HISS gives Al₃CdN (space group Pm3̄m, No. 221) a theoretical band gap of 0.00 eV.